Computed values

PBEsol gives Al6GaP3As4 (space group R3m) a calculated direct band gap of 1.570 eV.